Calculated properties

one Ti atom on free-standing monolayer 1H-NbS2 with two S vacancies, one in each face and as close as they can be; RPBE on rev-vdW-DF2 geometries (remark: not checked against measurements; a trap on the path costs more to leave); activation energy for penetration of the sheet from the site where it lands: 1.67 eV
one Ga atom on freestanding graphene with a single C vacancy surrounded by 3 substitutional N atoms in place of its rim atoms; r²SCAN+rVV10 (remark: not checked against measurements; leaving the opening costs more); activation energy for penetration of the sheet from the site where it lands: 3.02 eV
one Hf atom on free-standing monolayer 1H-MoSe2 with one Se vacancy in the upper face; rev-vdW-DF2 on r²SCAN+rVV10 geometries (remark: not checked against measurements; from below, a trap on the path costs more to leave; the highest hop lies on one face, not in the crossing; assumes that the spin changes freely; leaving the opening costs more); penetration barrier from above, relative to the landing site: 4.24 eV
lone sodium atom on a free-standing one-layer 1T-PtSe₂ membrane with one missing Se atom in the top face; RPBE on r²SCAN+rVV10 geometries (remark: not checked against measurements); penetration barrier from above, relative to the landing site: 2.76 eV; permeation barrier through the sheet from the lower side, relative to the adsorption site where the atom lands: 2.40 eV
one Mo atom on free-standing graphene with a Stone-Wales defect; rev-vdW-DF2 on r²SCAN+rVV10 geometries (remark: not checked against measurements; assumes that the spin changes freely); activation energy for penetration of the sheet from the site where it lands: 2.73 eV
Zn adatom on a free-standing 1T-SnS₂ monolayer with a nearest-neighbour S divacancy across the layer, one vacancy in the top and one in the bottom face; rev-vdW-DF2 on r²SCAN+rVV10 geometries (remark: not checked against measurements); activation energy for penetration of the sheet from the site where it lands: 0.69 eV
single Pt atom on free-standing monolayer 1H-MoTe₂ with one Te of the top layer substituted by O; HSE06+rVV10 on r²SCAN+rVV10 geometries (remark: not checked against measurements; a trap on the path costs more to leave; from below, a trap on the path costs more to leave); penetration barrier from above, relative to the landing site: 0.55 eV; permeation barrier through the sheet from the lower side, relative to the adsorption site where the atom lands: 0.86 eV
single Pd atom on unsupported pristine trigonal-prismatic (1H) monolayer WSe₂ at 6% equibiaxial tensile strain; HSE06+rVV10 on r²SCAN+rVV10 geometries (remark: not checked against measurements; assumes that the spin changes freely); activation energy for penetration of the sheet from the site where it lands: 1.49 eV
Cu/1H-MoS₂ monolayer with one upper-face S monovacancy (one Cu atom, no substrate); RPBE on r²SCAN+rVV10 geometries (remark: not checked against measurements); penetration barrier from above, relative to the landing site: 5.24 eV; permeation barrier through the sheet from the lower side, relative to the adsorption site where the atom lands: 4.23 eV
single Ru atom on unsupported pristine monolayer hexagonal BN at 4% equibiaxial tensile strain; RPBE on r²SCAN+rVV10 geometries (remark: not checked against measurements); activation energy for penetration of the sheet from the site where it lands: 4.59 eV
lone aluminum atom on a free-standing one-layer 1T-HfS₂ membrane with one missing S atom in the top face; rev-vdW-DF2 on r²SCAN+rVV10 geometries (remark: not checked against measurements); penetration barrier from above, relative to the landing site: 2.06 eV; permeation barrier through the sheet from the lower side, relative to the adsorption site where the atom lands: 1.79 eV
single Ni atom on free-standing graphene with a three-atom vacancy; r²SCAN+rVV10 (remark: not checked against measurements; the atom falls into the opening, which then holds it; leaving the opening costs more); activation energy for penetration of the sheet from the site where it lands: 0.00 eV